Calculated properties

compound  symmetry  theory  remark  result
HgGeSe  #11  DFT-LDA  doubtful: it includes the strain energy of another functional's geometry  ΔE_f -0.12 eV per atom
In₅N₂As₂Sb  #160  PET-MAD-S 1.6 (machine-learned potential)  -  second-order elastic constant C44 18.51 GPa; Poisson's ratio ν_H in the Hill approximation 0.348; polycrystalline longitudinal elastic wave velocity v_l 4.005 km s⁻¹; S-wave velocity of the polycrystalline material 1.934 km s⁻¹; elastic Debye temperature θ_D 224.9 K